We ran PBE0-D4//rev-vdW-DF2 on solid C6H18SSi2 (SMILES C[Si](C)(C)S[Si](C)(C)C) (molecular solid, space group: C2/c, formula units per primitive cell: 2) (remark: the same calculation in rev-vdW-DF2 missed its lab check on differences between like compounds) and found that its energy of sublimation in the static-lattice approximation is 72.4 kJ mol⁻¹, its sublimation enthalpy ΔH_sub at 298 K is 67.8 kJ mol⁻¹ and its D4 dispersion contribution to the static sublimation energy is 79.6 kJ mol⁻¹.
We ran r²SCAN+rVV10//rev-vdW-DF2 on solid Rh(C6H10O)(C5H5) (C6H10O has SMILES C=CCOCC=C) (molecular crystal, space group P21/c, 4 formula units per primitive cell, hypothetical packing copied from the Co analogue) (remark: the same calculation in rev-vdW-DF2 missed its lab check on differences between like compounds) and found that its energy of sublimation in the static-lattice approximation is 109.1 kJ mol⁻¹ and its heat of sublimation at 298 K (approximated as static energy − 2RT) is 104.2 kJ mol⁻¹.
When solid Zr(C6H8B)(C7H7) (C6H8B has SMILES CB1C=C[CH-]C=C1, C7H7 has SMILES C1=CC=C[CH-]C=C1) (molecular crystal, space group Pbca, Z = 8) is calculated with rev-vdW-DF2 (remark: this method missed its lab check on differences between like compounds; this functional's sublimation energies depend on the pseudopotentials), the energy of sublimation in the static-lattice approximation is 115.2 kJ mol⁻¹, the heat of sublimation at 298 K (approximated as static energy − 2RT) is 110.2 kJ mol⁻¹, the energy required to separate the crystal into isolated molecules frozen at their crystal geometry is 117.7 kJ mol⁻¹ and the negative of the intramolecular strain energy in the crystal is -2.5 kJ mol⁻¹.
When solid W(acac)(OMe)3O (molecular crystal, space group P21/c, 4 formula units per primitive cell) is calculated with r²SCAN-D4//rev-vdW-DF2 (remark: the same calculation in rev-vdW-DF2 missed its lab check on differences between like compounds), the energy of sublimation in the static-lattice approximation is 120.6 kJ mol⁻¹, the sublimation enthalpy ΔH_sub at 298 K is 115.3 kJ mol⁻¹ and the D4 dispersion contribution to the static sublimation energy is 57.7 kJ mol⁻¹.
We ran r²SCAN+rVV10//rev-vdW-DF2 on solid Cu(S2CNMe2)2 (molecular solid, space group: C2/c, formula units per primitive cell: 4) (remark: the same calculation in rev-vdW-DF2 missed its lab check on differences between like compounds) and found that its energy of sublimation in the static-lattice approximation is 159.5 kJ mol⁻¹ and its sublimation enthalpy ΔH_sub at 298 K is 154.6 kJ mol⁻¹.
When the solid [Al(acac)3] complex (molecular solid, space group: P21/c, formula units per primitive cell: 4) is calculated with rev-vdW-DF2 (remark: this method missed its lab check on differences between like compounds; this functional's sublimation energies depend on the pseudopotentials), the energy of sublimation in the static-lattice approximation is 140.7 kJ mol⁻¹, the sublimation enthalpy ΔH_sub at 298 K is 135.7 kJ mol⁻¹, the energy required to separate the crystal into isolated molecules frozen at their crystal geometry is 149.4 kJ mol⁻¹ and the negative of the intramolecular strain energy in the crystal is -8.6 kJ mol⁻¹.
We ran PBE0-D4//rev-vdW-DF2 on the process 1/3 Ru₃(CO)₁₂ (solid) → RuC₄O₄ (gas) (molecular solid, space group: P21/c, formula units per primitive cell: 4) (remark: the same calculation in rev-vdW-DF2 missed its lab check on differences between like compounds) and found that its energy of sublimation in the static-lattice approximation is 170.5 kJ mol⁻¹ and its sublimation enthalpy ΔH_sub at 298 K is 164.2 kJ mol⁻¹.
We ran PBE0-D4//rev-vdW-DF2 on the sublimation 1/2 Ga2(tBu-dad)2H2(s) → GaC10H21N2(g) (molecular crystal, space group P21/c, 2 formula units per primitive cell, an ordered model of a disordered crystal) (remark: the same calculation in rev-vdW-DF2 missed its lab check on differences between like compounds) and found that its energy of sublimation in the static-lattice approximation is 127.2 kJ mol⁻¹ and its heat of sublimation at 298 K (approximated as static energy − 2RT) is 122.2 kJ mol⁻¹.
When bulk solid Mn(SiCl₃)(CO)₅ (molecular solid, space group: P21/c, formula units per primitive cell: 8) is calculated with r²SCAN+rVV10//rev-vdW-DF2 (remark: the same calculation in rev-vdW-DF2 missed its lab check on differences between like compounds), the energy of sublimation in the static-lattice approximation is 97.3 kJ mol⁻¹ and the sublimation enthalpy ΔH_sub at 298 K is 91.3 kJ mol⁻¹.
We ran r²SCAN-D4//rev-vdW-DF2 on bulk solid Re(C₅H₅)(CO)₃ (hypothetical molecular crystal, P21/c, primitive cell containing 4 f.u., structure prototype: the Mn analog) (remark: the same calculation in rev-vdW-DF2 missed its lab check on differences between like compounds) and found that its energy of sublimation in the static-lattice approximation is 87.9 kJ mol⁻¹, its sublimation enthalpy ΔH_sub at 298 K is 81.4 kJ mol⁻¹ and its D4 dispersion contribution to the static sublimation energy is 45.3 kJ mol⁻¹.
We ran PBE0-D4//rev-vdW-DF2 on solid Ni(C10H20N3S2)2 (C10H20N3S2 has SMILES CCN(CC)C(=S)N=C([S-])N(CC)CC) (molecular crystal, space group P-1, 2 formula units per primitive cell) (remark: the same calculation in rev-vdW-DF2 missed its lab check on differences between like compounds) and found that its energy of sublimation in the static-lattice approximation is 195.3 kJ mol⁻¹, its sublimation enthalpy ΔH_sub at 298 K is 192.1 kJ mol⁻¹ and its D4 dispersion contribution to the static sublimation energy is 198.9 kJ mol⁻¹.
When ZrF₄ sublimation (framework structure, space group P42/m, 8 formula units per primitive cell) is calculated with PBE0-D4//rev-vdW-DF2 (remark: the same calculation in rev-vdW-DF2 missed its lab check on differences between like compounds), the energy of sublimation in the static-lattice approximation is 207.0 kJ mol⁻¹, the sublimation enthalpy ΔH_sub at 298 K is 202.6 kJ mol⁻¹ and the D4 dispersion contribution to the static sublimation energy is 38.7 kJ mol⁻¹.
We ran PBE0-D4//rev-vdW-DF2 on solid Ga(C5H13N3)H3 (C5H13N3 has SMILES CN(C)C(=N)N(C)C) (molecular solid, space group: P21/c, formula units per primitive cell: 4) (remark: the same calculation in rev-vdW-DF2 missed its lab check on differences between like compounds) and found that its energy of sublimation in the static-lattice approximation is 107.4 kJ mol⁻¹, its heat of sublimation at 298 K (approximated as static energy − 2RT) is 102.5 kJ mol⁻¹ and its D4 dispersion contribution to the static sublimation energy is 74.0 kJ mol⁻¹.
We ran r²SCAN-D4//rev-vdW-DF2 on solid C8H18Si2 (SMILES C[Si](C)(C)C#C[Si](C)(C)C) (molecular crystal, space group P21/c, 2 formula units per primitive cell) (remark: the same calculation in rev-vdW-DF2 missed its lab check on differences between like compounds) and found that its energy of sublimation in the static-lattice approximation is 73.3 kJ mol⁻¹, its sublimation enthalpy ΔH_sub at 298 K is 67.4 kJ mol⁻¹ and its D4 dispersion contribution to the static sublimation energy is 49.1 kJ mol⁻¹.
We ran r²SCAN+rVV10//rev-vdW-DF2 on solid Ga2(C12H18N2O2)(Me)4 (C12H18N2O2 has SMILES CC([O-])=CC(C)=NCCN=C(C)C=C(C)[O-]) (hypothetical molecular crystal isostructural with the Al analogue, space group P1̄, 1 f.u. per primitive cell) (remark: the same calculation in rev-vdW-DF2 missed its lab check on differences between like compounds) and found that its energy of sublimation in the static-lattice approximation is 160.1 kJ mol⁻¹ and its sublimation enthalpy ΔH_sub at 298 K is 154.6 kJ mol⁻¹.
We ran PBE0-D4//rev-vdW-DF2 on the sublimation Hf2(C6H18N4Si)2(NMe2)4(s) → Hf2(C6H18N4Si)2(NMe2)4(g) (C6H18N4Si has SMILES CN(C)[Si]([N-2])(N(C)C)N(C)C) (molecular solid, space group: P21/c, formula units per primitive cell: 2) (remark: the same calculation in rev-vdW-DF2 missed its lab check on differences between like compounds) and found that its energy of sublimation in the static-lattice approximation is 147.9 kJ mol⁻¹, its sublimation enthalpy ΔH_sub at 298 K is 144.4 kJ mol⁻¹ and its D4 dispersion contribution to the static sublimation energy is 176.2 kJ mol⁻¹.
We ran r²SCAN+rVV10//rev-vdW-DF2 on the sublimation Ti2(C6H12O2)2(dmae)4(s) → Ti2(C6H12O2)2(dmae)4(g) (C6H12O2 has SMILES CC(C)([O-])C(C)(C)[O-]) (molecular crystal, space group P1̄, Z = 1 in the primitive cell) (remark: the same calculation in rev-vdW-DF2 missed its lab check on differences between like compounds) and found that its energy of sublimation in the static-lattice approximation is 190.4 kJ mol⁻¹ and its heat of sublimation at 298 K (approximated as static energy − 2RT) is 185.4 kJ mol⁻¹.
When solid Ba(C9H23N3)(C2H12B2N)2 (C9H23N3 has SMILES CN(C)CCN(C)CCN(C)C, C2H12B2N has SMILES [BH3-][N+]([BH3-])(C)C) (molecular solid, space group: P21/c, formula units per primitive cell: 4) is calculated with rev-vdW-DF2 (remark: this method missed its lab check on differences between like compounds; this functional's sublimation energies depend on the pseudopotentials), the energy of sublimation in the static-lattice approximation is 155.6 kJ mol⁻¹, the heat of sublimation at 298 K (approximated as static energy − 2RT) is 150.6 kJ mol⁻¹, the energy required to separate the crystal into isolated molecules frozen at their crystal geometry is 163.3 kJ mol⁻¹ and the negative of the intramolecular strain energy in the crystal is -7.7 kJ mol⁻¹.
When ZnCl₂ sublimation (framework structure, space group Pna21, 4 formula units per primitive cell) is calculated with r²SCAN-D4//rev-vdW-DF2 (remark: the same calculation in rev-vdW-DF2 missed its lab check on differences between like compounds), the energy of sublimation in the static-lattice approximation is 147.8 kJ mol⁻¹, the sublimation enthalpy ΔH_sub at 298 K is 144.4 kJ mol⁻¹ and the D4 dispersion contribution to the static sublimation energy is 21.4 kJ mol⁻¹.
When solid Mo(C10H9)(allyl)(CO)2 (C10H9 has SMILES Cc1cc2cccc[c-]2c1) (molecular crystal, space group P21/c, 4 formula units per primitive cell) is calculated with r²SCAN+rVV10//rev-vdW-DF2 (remark: the same calculation in rev-vdW-DF2 missed its lab check on differences between like compounds), the energy of sublimation in the static-lattice approximation is 118.1 kJ mol⁻¹ and the heat of sublimation at 298 K (approximated as static energy − 2RT) is 113.1 kJ mol⁻¹.
When solid Ru(C5Me5)(C6H9O) (C6H9O has SMILES C=C(C)C=C(C)[O-]) (crystal of discrete molecules, P212121, 4 f.u. per primitive cell) is calculated with rev-vdW-DF2 (remark: this method missed its lab check on differences between like compounds; this functional's sublimation energies depend on the pseudopotentials), the energy of sublimation in the static-lattice approximation is 115.0 kJ mol⁻¹, the heat of sublimation at 298 K (approximated as static energy − 2RT) is 110.0 kJ mol⁻¹, the energy required to separate the crystal into isolated molecules frozen at their crystal geometry is 119.3 kJ mol⁻¹ and the negative of the intramolecular strain energy in the crystal is -4.3 kJ mol⁻¹.
We ran r²SCAN-D4//rev-vdW-DF2 on solid Sn(C4H10Se)2Cl4 (C4H10Se has SMILES CC[Se]CC) (molecular crystal, space group P21/c, 2 formula units per primitive cell) (remark: the same calculation in rev-vdW-DF2 missed its lab check on differences between like compounds) and found that its energy of sublimation in the static-lattice approximation is 144.5 kJ mol⁻¹, its sublimation enthalpy ΔH_sub at 298 K is 140.3 kJ mol⁻¹ and its D4 dispersion contribution to the static sublimation energy is 75.2 kJ mol⁻¹.
When the sublimation Zn2(C14H25N2Si)2(Me)2(s) → Zn2(C14H25N2Si)2(Me)2(g) (C14H25N2Si has SMILES CC(C)C(C)(C)[Si](C)(C)[N-]Cc1ccccn1) (molecular solid, space group: P21/c, formula units per primitive cell: 2) is calculated with r²SCAN+rVV10//rev-vdW-DF2 (remark: the same calculation in rev-vdW-DF2 missed its lab check on differences between like compounds), the energy of sublimation in the static-lattice approximation is 213.2 kJ mol⁻¹ and the heat of sublimation at 298 K (approximated as static energy − 2RT) is 208.2 kJ mol⁻¹.
When solid W(C3H6N2)(CO)5 (C3H6N2 has SMILES [C-]1=[NH+]CCN1) (molecular solid, space group: P1̄, formula units per primitive cell: 2) is calculated with r²SCAN+rVV10//rev-vdW-DF2 (remark: the same calculation in rev-vdW-DF2 missed its lab check on differences between like compounds), the energy of sublimation in the static-lattice approximation is 131.8 kJ mol⁻¹ and the sublimation enthalpy ΔH_sub at 298 K is 125.7 kJ mol⁻¹.